α-Al2O3 (R-3c), C on Al's site next to N on O's site, charge -1, spin 1/2, about C1 symmetry, nucleus: Al with 6 O at 1.75 to 2.13 Å, 3.12 Å from the atom with the most spin / r2SCAN on HSE06 geometries (remark: this charge is never the stable one; the isotropic part lacks core polarization) / ²⁷Al Fermi contact coupling A_iso 20.3 MHz / axial hyperfine coupling constant b of ²⁷Al with A∥ = a + 2b 1.47 MHz